formula & space group & theory & result \\
\hline
Hg$_{7}$S$_{6}$Se & R3m & DFT-PBE & volume 28 Å³ per atom \\
NaSH (sodium hydrogen sulfide) & P4/nmm & PBEsol+D3(BJ) & energy relative to the Pbcm structure 34.21 meV/atom \\